DFT results

| Compound | Space group | System | Method | Remark | Result |
|---|---|---|---|---|---|
| InP | - | hydrogen in an interstitial position (Hᵢ) | r2SCAN+rVV10 | - | Bader charge on H for defect charge state q = +1 -0.58 e; Bader charge on H for defect charge state q = -1 -0.55 e |
| zinc-blende SiGe | F-43m | interstitial F next to interstitial O, an ordered alloy, charge -1, Cs symmetry, local vibrational mode: the 3rd highest of 7 found about its light atoms, mainly a stretch of Si-F | r2SCAN | the defect has a further local mode, which wasn't calculated | harmonic vibrational wavenumber 460 1/cm; harmonic mode frequency ω (64-site supercell, Brillouin zone sampled at one point) 462 1/cm; harmonic LVM frequency with the defect's ¹⁶O replaced by ¹⁸O 459 1/cm; harmonic vibrational frequency with silicon-30 substituted for silicon-28 at a site 1.63 Å from the defect's oxygen atom 456 1/cm |
| gaseous Ir(acac)(chd)⁻ | - | doublet, anion of: (acetylacetonato)(1,3-cyclohexadiene)iridium | ωB97X-D3(BJ) | - | zero-point vibrational energy (ZPVE) 6.419 eV |
| Pca2₁ ZrO₂ with In on 3.12% and Ta on 3.12% of the cation sites | - | stress-free, one quasi-random Zr30InTaO64 cell | r2SCAN+rVV10 | not checked against measurements | tr(ε∞)/3 5.07 |
| gaseous nitric acid (HNO3) | - | O atom (bonded to N; one of 2 alike), isolated molecule | PBEsol ΔSCF on r2SCAN+rVV10 geometries | - | O 1s core ionization energy (vacuum-level reference, calibrated using one measured peak) 540.56 eV; O 1s chemical shift referenced to the oxygen atom bonded to 2 H in the free H₂O molecule 0.66 eV |
| β-Si₃N₄ | - | complex formed by a boron dopant on a silicon site and hydrogen in an interstitial position (B_Si–Hᵢ), in its lowest form at each charge | r2SCAN | the pair may not be bound; not checked against measurements | lowest eigenvalue of the elastic dipole tensor in charge state -2, with the Fermi level at the VBM (positive for lattice expansion) -8.0 eV; P2 (principal elastic dipole components ordered P1 ≤ P2 ≤ P3, positive = expansive), q = -2, EF = E_VBM -0.6 eV; largest principal elastic dipole component, q = -2, Fermi level referenced to and set at the VBM (positive sign for lattice dilation) 6.7 eV |
| the reaction NHNH* → 2 NH* on Ru(0001) | - | - | r2SCAN+rVV10//rev-vdW-DF2 | the same calculation in rev-vdW-DF2 missed its lab check | activation barrier relative to the adsorbed reactant 0.75 eV; energy of the activated complex relative to the reactant in the gas phase -2.12 eV |
| reaction Al(CH3)2(Cp)* → Al(CH3)(Cp)* + CH3* on Al/Sc-terminated Al3Sc(111) | - | - | rev-vdW-DF2 | - | TS Al···C distance (bond cleavage) 2.43 angstrom; imaginary frequency of the transition state (magnitude, rigid slab) 166 1/cm; Bader charge on the adsorbate in the transition state (net) -1.09 e; ΔE_ZPE‡ for the forward reaction -0.02 eV |
| Mo(NH)I₃(ad) → Mo(NH)I₂(ad) + I(ad) on β-Mo₂N(001) (Mo/N-terminated) | - | - | harmonic transition-state theory on rev-vdW-DF2 | this method missed its lab check on barriers; the program warned about an electronic state | log10(k1/s⁻¹), forward step, T = 200 °C 12.3; log10(k1/s⁻¹), forward step, T = 300 °C 12.3; log10(k1/s⁻¹), forward step, T = 400 °C 12.3; log10 of the reverse rate constant in s⁻¹ at 300 °C, per site at unit coverages 6.8 |
| alpha-ThSi2-type LaSi₂ | - | - | HSE06 | not checked against measurements | Sharvin conductance per unit area through the (001) plane 0.460 ×10¹⁵ S/m²; Sharvin conductance per unit area through the (100) plane 0.524 ×10¹⁵ S/m²; Sharvin conductance per unit area through the (110) plane 0.535 ×10¹⁵ S/m²; Sharvin conductance per unit area through the (101) plane 0.512 ×10¹⁵ S/m²; Sharvin conductance per unit area through the (111) plane 0.532 ×10¹⁵ S/m²; orientation-averaged ballistic conductance per unit area 0.507 ×10¹⁵ S/m² |
| Si | - | complex formed by a substitutional nitrogen impurity and oxygen in an interstitial position (N_Si–Oᵢ), charge +1, Cs symmetry, local vibrational mode: the highest of 3, an asymmetric Si-O-Si stretch | HSE06 at r2SCAN's lattice | - | harmonic mode frequency ω (64-site supercell, Brillouin zone sampled at one point) 1112 1/cm |
| layered hexagonal (held flat) AlN | - | clamped to the wurtzite phase's (0001) plane at -1% biaxial strain | r2SCAN | not checked against measurements | a 3.076 angstrom; unit-cell parameter c 4.462 angstrom |